Calculated properties

With scalar-relativistic r2SCAN, we obtain for the Cr–Lu pair (neutral atoms, isolated) (in the lowest electronic state located) a highest occupied molecular orbital (HOMO) energy at r = 0.7 Å of -5.18 eV, a highest occupied molecular orbital (HOMO) energy at r = 0.8 Å of -4.32 eV, a highest occupied molecular orbital (HOMO) energy at r = 0.9 Å of -3.82 eV, a highest occupied molecular orbital (HOMO) energy at r = 1 Å of -3.57 eV, a highest occupied molecular orbital (HOMO) energy at r = 1.1 Å of -3.43 eV and a highest occupied molecular orbital (HOMO) energy at r = 1.2 Å of -3.38 eV.

Calculations on the He–Tc pair (neutral atoms, isolated) (in the lowest electronic state located) with scalar-relativistic r2SCAN yield a highest occupied molecular orbital (HOMO) energy at r = 0.07 Å of -3.03 eV, a highest occupied molecular orbital (HOMO) energy at r = 0.1 Å of -4.50 eV, a highest occupied molecular orbital (HOMO) energy at r = 0.125 Å of -4.51 eV, a highest occupied molecular orbital (HOMO) energy at r = 0.15 Å of -4.53 eV, a highest occupied molecular orbital (HOMO) energy at r = 0.2 Å of -4.58 eV and a highest occupied molecular orbital (HOMO) energy at r = 0.25 Å of -4.60 eV.

Calculations on the Zn–W pair (neutral atoms, isolated) (in the lowest electronic state located) with scalar-relativistic r2SCAN yield a highest occupied molecular orbital (HOMO) energy at r = 1.4 Å of -4.37 eV, a highest occupied molecular orbital (HOMO) energy at r = 1.5 Å of -4.13 eV, a highest occupied molecular orbital (HOMO) energy at r = 1.6 Å of -3.91 eV, a highest occupied molecular orbital (HOMO) energy at r = 1.8 Å of -4.13 eV, a highest occupied molecular orbital (HOMO) energy at r = 2 Å of -4.25 eV and a highest occupied molecular orbital (HOMO) energy at r = 2.2 Å of -4.33 eV.

With scalar-relativistic r2SCAN, we obtain for the Be–Sr pair (neutral atoms, isolated) (in the lowest electronic state located) a highest occupied molecular orbital (HOMO) energy at r = 1.4 Å of -3.58 eV, a highest occupied molecular orbital (HOMO) energy at r = 1.5 Å of -3.59 eV, a highest occupied molecular orbital (HOMO) energy at r = 1.6 Å of -3.60 eV, a highest occupied molecular orbital (HOMO) energy at r = 1.8 Å of -3.62 eV, a highest occupied molecular orbital (HOMO) energy at r = 2 Å of -3.25 eV and a highest occupied molecular orbital (HOMO) energy at r = 2.2 Å of -2.81 eV.

With scalar-relativistic r2SCAN, we obtain for the Ne–Rh pair (neutral atoms, isolated) (in the lowest electronic state located) a highest occupied molecular orbital (HOMO) energy at r = 0.2 Å of -4.85 eV, a highest occupied molecular orbital (HOMO) energy at r = 0.25 Å of -4.12 eV, a highest occupied molecular orbital (HOMO) energy at r = 0.3 Å of -4.20 eV, a highest occupied molecular orbital (HOMO) energy at r = 0.35 Å of -4.66 eV, a highest occupied molecular orbital (HOMO) energy at r = 0.4 Å of -5.40 eV and a highest occupied molecular orbital (HOMO) energy at r = 0.45 Å of -4.92 eV.

Calculations on an isolated pair of neutral Cl and Lu atoms (lowest electronic state found) with scalar-relativistic r2SCAN yield a highest occupied molecular orbital (HOMO) energy at r = 0.7 Å of -3.62 eV, a highest occupied molecular orbital (HOMO) energy at r = 0.8 Å of -2.79 eV, a highest occupied molecular orbital (HOMO) energy at r = 0.9 Å of -3.35 eV, a highest occupied molecular orbital (HOMO) energy at r = 1 Å of -4.00 eV, a highest occupied molecular orbital (HOMO) energy at r = 1.1 Å of -3.71 eV and a highest occupied molecular orbital (HOMO) energy at r = 1.2 Å of -3.79 eV.

With scalar-relativistic r2SCAN, we obtain for the P–Re pair (neutral atoms, isolated) (in the lowest electronic state located) a highest occupied molecular orbital (HOMO) energy at r = 0.25 Å of -4.51 eV, a highest occupied molecular orbital (HOMO) energy at r = 0.3 Å of -3.32 eV, a highest occupied molecular orbital (HOMO) energy at r = 0.35 Å of -4.04 eV, a highest occupied molecular orbital (HOMO) energy at r = 0.4 Å of -3.56 eV, a highest occupied molecular orbital (HOMO) energy at r = 0.45 Å of -4.88 eV and a highest occupied molecular orbital (HOMO) energy at r = 0.5 Å of -4.70 eV.

With scalar-relativistic r2SCAN, we obtain for the N–K pair (neutral atoms, isolated) (in the lowest electronic state located) a highest occupied molecular orbital (HOMO) energy at r = 0.8 Å of -4.81 eV, a highest occupied molecular orbital (HOMO) energy at r = 0.9 Å of -5.01 eV, a highest occupied molecular orbital (HOMO) energy at r = 1 Å of -5.13 eV, a highest occupied molecular orbital (HOMO) energy at r = 1.1 Å of -5.10 eV, a highest occupied molecular orbital (HOMO) energy at r = 1.2 Å of -4.95 eV and a highest occupied molecular orbital (HOMO) energy at r = 1.3 Å of -4.75 eV.

With scalar-relativistic r2SCAN, we obtain for an isolated pair of neutral Co and W atoms (lowest electronic state found) a highest occupied molecular orbital (HOMO) energy at r = 0.3 Å of -5.62 eV, a highest occupied molecular orbital (HOMO) energy at r = 0.35 Å of -7.18 eV, a highest occupied molecular orbital (HOMO) energy at r = 0.4 Å of -5.64 eV, a highest occupied molecular orbital (HOMO) energy at r = 0.45 Å of -4.99 eV, a highest occupied molecular orbital (HOMO) energy at r = 0.5 Å of -4.47 eV and a highest occupied molecular orbital (HOMO) energy at r = 0.6 Å of -4.01 eV.

With scalar-relativistic r2SCAN, we obtain for the F–Mn pair (neutral atoms, isolated) (in the lowest electronic state located) a highest occupied molecular orbital (HOMO) energy at r = 0.125 Å of -6.10 eV, a highest occupied molecular orbital (HOMO) energy at r = 0.15 Å of -6.06 eV, a highest occupied molecular orbital (HOMO) energy at r = 0.2 Å of -4.57 eV, a highest occupied molecular orbital (HOMO) energy at r = 0.25 Å of -4.58 eV, a highest occupied molecular orbital (HOMO) energy at r = 0.3 Å of -4.94 eV and a highest occupied molecular orbital (HOMO) energy at r = 0.35 Å of -5.34 eV.

With scalar-relativistic r2SCAN, we obtain for the Tc–Pd pair (neutral atoms, isolated) (in the lowest electronic state located) a highest occupied molecular orbital (HOMO) energy at r = 0.3 Å of -3.77 eV, a highest occupied molecular orbital (HOMO) energy at r = 0.35 Å of -4.86 eV, a highest occupied molecular orbital (HOMO) energy at r = 0.4 Å of -4.15 eV, a highest occupied molecular orbital (HOMO) energy at r = 0.45 Å of -3.96 eV, a highest occupied molecular orbital (HOMO) energy at r = 0.5 Å of -4.95 eV and a highest occupied molecular orbital (HOMO) energy at r = 0.6 Å of -4.51 eV.

With scalar-relativistic r2SCAN, we obtain for the Mn–Rb pair (neutral atoms, isolated) (in the lowest electronic state located) a highest occupied molecular orbital (HOMO) energy at r = 0.6 Å of -5.62 eV, a highest occupied molecular orbital (HOMO) energy at r = 0.7 Å of -4.89 eV, a highest occupied molecular orbital (HOMO) energy at r = 0.8 Å of -5.50 eV, a highest occupied molecular orbital (HOMO) energy at r = 0.9 Å of -5.61 eV, a highest occupied molecular orbital (HOMO) energy at r = 1 Å of -4.79 eV and a highest occupied molecular orbital (HOMO) energy at r = 1.1 Å of -4.25 eV.

Calculations on the Ca–Ga pair (neutral atoms, isolated) (in the lowest electronic state located) with scalar-relativistic r2SCAN yield a highest occupied molecular orbital (HOMO) energy at r = 1.1 Å of -2.90 eV, a highest occupied molecular orbital (HOMO) energy at r = 1.2 Å of -2.85 eV, a highest occupied molecular orbital (HOMO) energy at r = 1.3 Å of -2.79 eV, a highest occupied molecular orbital (HOMO) energy at r = 1.4 Å of -2.71 eV, a highest occupied molecular orbital (HOMO) energy at r = 1.5 Å of -2.62 eV and a highest occupied molecular orbital (HOMO) energy at r = 1.6 Å of -2.52 eV.

With scalar-relativistic r2SCAN, we obtain for an isolated pair of neutral Ne and Se atoms (lowest electronic state found) a highest occupied molecular orbital (HOMO) energy at r = 2.8 Å of -5.92 eV and a highest occupied molecular orbital (HOMO) energy at r = 3 Å of -5.94 eV.

With scalar-relativistic r2SCAN, we obtain for the Cr–Fe pair (neutral atoms, isolated) (in the lowest electronic state located) a highest occupied molecular orbital (HOMO) energy at r = 1.8 Å of -3.48 eV and a highest occupied molecular orbital (HOMO) energy at r = 2 Å of -3.47 eV.

Calculations on the N–Ba pair (neutral atoms, isolated) (in the lowest electronic state located) with scalar-relativistic r2SCAN yield a highest occupied molecular orbital (HOMO) energy at r = 1.8 Å of -3.98 eV.

Calculations on the C–K pair (neutral atoms, isolated) (in the lowest electronic state located) with scalar-relativistic r2SCAN yield a highest occupied molecular orbital (HOMO) energy at r = 1.4 Å of -3.30 eV, a highest occupied molecular orbital (HOMO) energy at r = 1.5 Å of -3.11 eV, a highest occupied molecular orbital (HOMO) energy at r = 1.6 Å of -2.96 eV, a highest occupied molecular orbital (HOMO) energy at r = 1.8 Å of -2.93 eV, a highest occupied molecular orbital (HOMO) energy at r = 2 Å of -3.22 eV and a highest occupied molecular orbital (HOMO) energy at r = 2.2 Å of -3.37 eV.

Calculations on the Ti–Se pair (neutral atoms, isolated) (in the lowest electronic state located) with scalar-relativistic r2SCAN yield a highest occupied molecular orbital (HOMO) energy at r = 2 Å of -4.58 eV.

With scalar-relativistic r2SCAN, we obtain for the Kr–Rh pair (neutral atoms, isolated) (in the lowest electronic state located) a highest occupied molecular orbital (HOMO) energy at r = 1.3 Å of -5.17 eV, a highest occupied molecular orbital (HOMO) energy at r = 1.4 Å of -5.04 eV, a highest occupied molecular orbital (HOMO) energy at r = 1.5 Å of -4.95 eV, a highest occupied molecular orbital (HOMO) energy at r = 1.6 Å of -4.86 eV, a highest occupied molecular orbital (HOMO) energy at r = 1.8 Å of -4.84 eV and a highest occupied molecular orbital (HOMO) energy at r = 2 Å of -4.28 eV.

With scalar-relativistic r2SCAN, we obtain for the O–Y pair (neutral atoms, isolated) (in the lowest electronic state located) a highest occupied molecular orbital (HOMO) energy at r = 0.45 Å of -3.61 eV, a highest occupied molecular orbital (HOMO) energy at r = 0.5 Å of -3.40 eV, a highest occupied molecular orbital (HOMO) energy at r = 0.6 Å of -2.83 eV, a highest occupied molecular orbital (HOMO) energy at r = 0.7 Å of -3.10 eV, a highest occupied molecular orbital (HOMO) energy at r = 0.8 Å of -1.75 eV and a highest occupied molecular orbital (HOMO) energy at r = 0.9 Å of -2.50 eV.

Calculations on the Al–Mn pair (neutral atoms, isolated) (in the lowest electronic state located) with scalar-relativistic r2SCAN yield a highest occupied molecular orbital (HOMO) energy at r = 1 Å of -3.50 eV, a highest occupied molecular orbital (HOMO) energy at r = 1.1 Å of -3.22 eV, a highest occupied molecular orbital (HOMO) energy at r = 1.2 Å of -3.68 eV, a highest occupied molecular orbital (HOMO) energy at r = 1.3 Å of -3.86 eV, a highest occupied molecular orbital (HOMO) energy at r = 1.4 Å of -4.00 eV and a highest occupied molecular orbital (HOMO) energy at r = 1.5 Å of -4.14 eV.

With scalar-relativistic r2SCAN, we obtain for an isolated pair of neutral Ga and Y atoms (lowest electronic state found) a highest occupied molecular orbital (HOMO) energy at r = 2.2 Å of -3.40 eV and a highest occupied molecular orbital (HOMO) energy at r = 2.4 Å of -3.91 eV.

Calculations on the Sc–Lu pair (neutral atoms, isolated) (in the lowest electronic state located) with scalar-relativistic r2SCAN yield a highest occupied molecular orbital (HOMO) energy at r = 1.3 Å of -3.11 eV, a highest occupied molecular orbital (HOMO) energy at r = 1.4 Å of -2.69 eV, a highest occupied molecular orbital (HOMO) energy at r = 1.5 Å of -2.43 eV, a highest occupied molecular orbital (HOMO) energy at r = 1.6 Å of -2.30 eV, a highest occupied molecular orbital (HOMO) energy at r = 1.8 Å of -2.98 eV and a highest occupied molecular orbital (HOMO) energy at r = 2 Å of -2.76 eV.

With scalar-relativistic r2SCAN, we obtain for an isolated pair of neutral Be and Rb atoms (lowest electronic state found) a highest occupied molecular orbital (HOMO) energy at r = 0.8 Å of -2.86 eV, a highest occupied molecular orbital (HOMO) energy at r = 0.9 Å of -3.64 eV, a highest occupied molecular orbital (HOMO) energy at r = 1 Å of -3.53 eV, a highest occupied molecular orbital (HOMO) energy at r = 1.1 Å of -2.77 eV, a highest occupied molecular orbital (HOMO) energy at r = 1.2 Å of -2.81 eV and a highest occupied molecular orbital (HOMO) energy at r = 1.3 Å of -2.85 eV.